With DFT-PBEsol, we obtain for Au self-diffusion along the Σ7 (321)[-111] symmetric tilt grain boundary in fcc Au (remark: the same calculation in r2SCAN missed its lab check) an energy of formation of an Au vacancy of 0.37 eV and an Au self-interstitial formation energy of 0.79 eV.